With MS2, we obtain for Bi$_2$Pt$_2$Te$_5$ in No. 164 (remark: doubtful: it includes the strain energy of another functional's geometry) a ΔH$_f$ of -0.24 eV/atom.

With DFT-PBE, we obtain for L10 ZnPd (-1.6% uniaxial strain along [001]) a DOS near E$_F$ (about ±0.2 eV) of 0.216 states/eV per atom and a ⟨v$_F$⟩ of 11.43 10⁵ m/s.